Simulation summary

Q: What does HSE06 give for the (0 1 0) surface plane of TaIr5 (space group Cmmm) (film thickness 11.6 Å) (remark: doubtful: it includes the strain energy of another functional's geometry)?
A: The specific surface energy is 3.03 J m-2.

Q: What does r2SCAN+SOC give for the (001) surface of ε1-Cu3Ge (space group Pmmn) (13.5 Å film) (remark: doubtful: it includes the strain energy of another functional's geometry)?
A: The specific surface energy is 1.04 J m-2.

Task: estimate the SevenNet-0 (machine-learned potential) result for the (11-20) surface of ZrNiGe (space group P63mc) (6.1 Å film).
Answer: specific surface energy 1.53 J m-2

Q: What does HSE12s give for the (11-20) surface of Sc2SbTe (space group P63/mmc) (10.2 Å film) (remark: doubtful: it includes the strain energy of another functional's geometry)?
A: The specific surface energy is 0.92 J m-2.

Task: estimate the PBEsol result for the (1 0 0) surface plane of LaInO (space group P4/nmm) (film thickness 6.1 Å).
Answer: specific surface energy 0.78 J m-2

Q: What does HSE06 give for the (100) surface of LaAuZn2Ge (space group I4mm) (8.5 Å film) (remark: doubtful: it includes the strain energy of another functional's geometry)?
A: The specific surface energy is 1.14 J m-2.

Q: What does PBEsol+D3(BJ) give for the (11-20) surface of Al4P2AsSb (space group P3m1) (10.0 Å film) (remark: doubtful: it includes the strain energy of another functional's geometry)?
A: The specific surface energy is 0.89 J m-2.

Task: estimate the r2SCAN result for the (110) surface of KCuH2 (space group C2/m) (12.5 Å film).
Answer: specific surface energy 0.43 J m-2

Task: estimate the PET-OMat-S (machine-learned potential) result for the (0 1 0) surface plane of PdAu2Sn4 (space group C2/m) (film thickness 8.3 Å).
Answer: specific surface energy 0.63 J m-2

Q: What does r2SCAN give for the (10-10) surface plane of Nb2PtAl3 (space group P63/mmc) (film thickness 13.5 Å)?
A: The specific surface energy is 2.08 J m-2.

Q: What does HSE06 give for the (11-20) surface plane of Pb2CdSnSe4 (space group R3m) (film thickness 6.3 Å)?
A: The specific surface energy is 0.36 J m-2.

Task: estimate the PBEsol result for the (1 1 0) surface plane of RhNi4 (space group I4/mmm) (film thickness 7.2 Å).
Answer: specific surface energy 2.55 J m-2

Task: estimate the PET-OMat-S (machine-learned potential) result for the (1 1 0) surface plane of AlVO4 (space group Cmcm) (film thickness 9.1 Å).
Answer: specific surface energy 1.26 J m-2

Task: estimate the PBEsol result for the (1 0 0) surface plane of TaNb8 (space group I4/mmm) (film thickness 19.6 Å).
Answer: specific surface energy 2.61 J m-2

Q: What does r2SCAN+SOC give for the (1 0 1) surface plane of ScW (space group P4/nmm) (film thickness 11.8 Å) (remark: doubtful: it includes the strain energy of another functional's geometry)?
A: The specific surface energy is 2.13 J m-2.

Task: estimate the HSE06 result for the (1 0 0) surface plane of EuHfS3 (space group Pnma) (film thickness 14.1 Å) (remark: doubtful: it includes the strain energy of another functional's geometry).
Answer: specific surface energy 0.62 J m-2